Formula & Space group & System & Functional & Remark & Result \\
\hline
GeCu2O4 & C2/c & substitutional Fe impurity at the Cu site (FeCu), 1 in 8 & PBEsol & doubtful: it relaxed to a cell whose proportions differ from the given one's by over 8% & substitution energy -1.0 eV \\
Ti2PtNiGe2 & P-4m2 & substitutional As impurity at the Ge site (AsGe), 1 in 8 & r2SCAN & - & lattice constant a 4.067 Å; lattice constant c 5.875 Å; mean distance from the doped site to its 10 nearest neighbours 2.751 Å; change in volume per atom 0.041 % \\